{"compound": "SrAg2GaZn", "space_group": "Imm2", "method": "PET-OMAD-S (machine-learned potential)", "remark": "doubtful: it relaxed to a cell whose proportions differ from the given one's by over 8%", "ΔHf [eV per atom]": -0.2}
{"compound": "AlTaW2", "space_group": "P42/mmc", "method": "TM", "ΔHf [eV per atom]": -0.1}